First-principles data

AlCo2Fe2(0001) [R-3m, no. 166], 12.3 Å thick; GGA-PBEsol; surface formation energy 2.81 J/m²
Au2BaGaGe(100) [P4/nmm, no. 129], 4.6 Å thick; GGA-PBEsol; surface formation energy 0.76 J/m²
Hg3S2Se(11-20) [P3m1, no. 156], 8.4 Å thick; r²SCAN+D4 (remark: doubtful: the cells may differ in a second way, such as a distortion that only some of them made, so their differences needn't come from the stated change); surface formation energy 0.27 J/m²
CaPb2Te3(010) [Immm, no. 71], 9.6 Å thick; SevenNet-0 (machine-learned potential); surface formation energy 0.20 J/m²